Calculated properties

| Compound | Space group | System | Theory | Remark | Surface energy γ [J/m^2] |
|---|---|---|---|---|---|
| InMg3Pd(1 1 0) surface | No. 12 | 8.3-Å-thick slab | SevenNet-l3i5 (machine-learned potential) | - | 0.6 |
| Cd2Pr(10-10) surface | No. 191 | 8.8-Å-thick slab | LDA (VWN) | doubtful: it includes the strain energy of another functional's geometry | 1.3 |
| ε-Cu3Sn(0 0 1) surface | No. 59 | 4.8-Å-thick slab | r2SCAN+SOC | - | 0.8 |
| F4K2Pd(1 1 0) surface | No. 12 | 15.0-Å-thick slab | LDA | - | 0.4 |
| AlIn2N4Sc(1 0 0) surface | No. 82 | 9.6-Å-thick slab | PBEsol | - | 2.8 |
| Mn4CuS8 | F-43m | (001) surface, 9.2 Å film | HSE06 | not the ground state; doubtful: it includes the strain energy of another functional's geometry | 0.2 |
| Co3Ni(1 0 0) surface | No. 59 | 7.9-Å-thick slab | HSE12s | doubtful: it includes the strain energy of another functional's geometry | 0.9 |
| GePtSn(1 1 0) surface | No. 216 | 4.4-Å-thick slab | HISS | doubtful: it includes the strain energy of another functional's geometry | 0.8 |
| Mo8Nb3W(0 0 1) surface | No. 71 | 9.5-Å-thick slab | r2SCAN+SOC | doubtful: it includes the strain energy of another functional's geometry | 3.6 |
| N3Sc2Y(1 0 0) surface | No. 11 | 16.9-Å-thick slab | HISS | doubtful: it includes the strain energy of another functional's geometry | 3.3 |
| Rh4Ru(0 0 1) surface | No. 87 | 5.7-Å-thick slab | mBEEF | doubtful: it includes the strain energy of another functional's geometry | 2.6 |
| Ca2LaRh(1 1 0) surface | No. 63 | 7.5-Å-thick slab | r2SCAN+SOC | doubtful: it includes the strain energy of another functional's geometry | 0.8 |
| ordered CaSe0.8Te0.2(0 0 1) surface | No. 87 | 6.0-Å-thick slab | HSE06 | - | 0.3 |
| MgCuP | P63mc | (11-20) surface, 11.8 Å film | rev-vdW-DF2 | doubtful: it includes the strain energy of another functional's geometry | 0.9 |
| CrMo2N4V(11-20) surface | No. 187 | 6.9-Å-thick slab | LDA | doubtful: it includes the strain energy of another functional's geometry | 3.2 |
| paramontroseite O2V(1 0 0) surface | - | 4.6-Å-thick slab | r²SCAN | - | 0.6 |
| Br6CaCsIn(11-20) surface | No. 149 | 10.8-Å-thick slab | PET-OMat-S (machine-learned potential) | - | 0.1 |
| L12 Pt3Sn(3 1 1) surface | - | 4.8-Å-thick slab | LDA | doubtful: it includes the strain energy of another functional's geometry | 1.9 |
| Co5Pd3(11-20) surface | No. 156 | 3.9-Å-thick slab | r²SCAN | - | 2.0 |
| Rh3Sn4(10-11) surface | No. 166 | 7.0-Å-thick slab | r²SCAN | - | 0.9 |
| HfN4TiZr2(11-20) surface | No. 187 | 7.7-Å-thick slab | optB88-vdW | doubtful: it includes the strain energy of another functional's geometry | 2.7 |
| MgNi4P2(11-20) surface | No. 166 | 5.6-Å-thick slab | PBEsol | - | 1.6 |
| AlIrNiY2(1 0 0) surface | No. 44 | 8.3-Å-thick slab | SevenNet-0 (machine-learned potential) | - | 1.2 |
| TaTi3(1 0 0) surface | No. 44 | 7.0-Å-thick slab | EAM (force field) | - | 1.7 |
| SrLa4Pt4 | I4/m | (100) surface, 4.8 Å film | SevenNet-l3i5 (machine-learned potential) | - | 0.5 |
| In2Ga3As3Sb2 | Cm | (010) surface, 8.5 Å film | PET-OMat-S (machine-learned potential) | - | 0.4 |
| Au3In4Sb2(0 1 0) surface | No. 71 | 9.4-Å-thick slab | r2SCAN+SOC | doubtful: it includes the strain energy of another functional's geometry | 0.5 |
| half-Heusler NiSbTi(1 1 0) surface | - | 8.3-Å-thick slab | HSE06 | doubtful: it includes the strain energy of another functional's geometry | 1.2 |
| Ni8P2Sc(0 0 1) surface | No. 12 | 6.7-Å-thick slab | vdW-DF-cx | doubtful: it includes the strain energy of another functional's geometry | 2.5 |
| ordered Hf0.5Ti0.5Si2(1 0 0) surface | No. 51 | 9.0-Å-thick slab | HSE06 | doubtful: it includes the strain energy of another functional's geometry | 1.7 |
| Cd3Zn2S5 | Imm2 | (100) surface, 5.9 Å film | HSE06 | - | 0.4 |
| Au6HfMg5(1 0 0) surface | No. 12 | 7.0-Å-thick slab | SG4 | doubtful: it includes the strain energy of another functional's geometry | 1.0 |